Simulation summary

1. 4H-SiC (P6₃mc), Oᵢ-Sc_{Si}, 4H polytype, charge +1, spin 1, on the quasi-cubic site of Si, about C1 symmetry, nucleus: Si with 1 O at 1.68 Å and 3 C at 1.84 to 1.86 Å, 2.63 Å from the atom with the most spin: r2SCAN on HSE06 geometries (remark: the ground state is unsure) spin density integrated over the atom's Voronoi cell 0.013 electrons
2. amorphous oxide of In and Zn in the atomic ratio 1:3, random atom, defect-free: HSE06 ΔSCF on r2SCAN geometries (remark: not checked against measurements; a learned potential made the glass) mean O 1s core-level binding-energy shift over 56 sites (relative to the O mean in the defect-free film) 0.06 eV, shift in O 1s core-electron binding energy (ΔCEBE) from the O average of the film without defects, minimum of 56 sites -0.66 eV, highest of 56 site-resolved oxygen 1s binding-energy shifts, with the oxygen mean in the defect-free film taken as zero 0.62 eV, 1σ spread of the O 1s core-level binding-energy shift over 56 sites 0.30 eV, average O 1s BE shift for the 13 sites with 2 In and 2 Zn nearest neighbors (vs. the O mean in the defect-free film) 0.09 eV, average O 1s BE shift for the 4 sites with 3 In and 1 Zn nearest neighbors (vs. the O mean in the defect-free film) 0.12 eV
3. Si₀.₅Ge₀.₅(100)-(2×1):H (one H per dimer atom), etch step (*Si)GeF3 + HF(g) + H2O(g) → *SiH + GeF4(g) + H2O(g) (HF breaking the last Ge-Si back bond, with H2O as the proton's relay; once the site has reacted with 2 HF), at the Ge that starts bonded to F at 1.73, F at 1.75, F at 1.75 and Si at 2.39 Å, whose 2.39 Å bond breaks, 1.22 nm² cell: HSE06-D3(BJ)//r2SCAN+rVV10 (remark: its k-points omit Γ, so the gap may be too wide; may include the relief of strain in an etched pit; one random arrangement of the alloy) theoretical HOMO–LUMO gap of the thin slab after the step (including surface states, any gaseous product removed) 2.24 eV, highest occupied energy level of the slab relative to vacuum after the reaction step and removal of any gaseous product -5.29 eV, lowest unoccupied energy level of the slab relative to vacuum after the reaction step and removal of any gaseous product -3.06 eV
4. monoclinic HfO₂, Ag_{Hf}, charge -2, spin 1/2, about C1 symmetry, nucleus: Hf with 7 O at 1.99 to 2.27 Å, 3.7 Å from the atom with the most spin: HSE06 spin density integrated over the atom's Voronoi cell 0.004 electrons, p-orbital spin population in the atom's PAW sphere 0.001 electrons, Nd↑ − Nd↓ in the atom's PAW sphere 0.003 electrons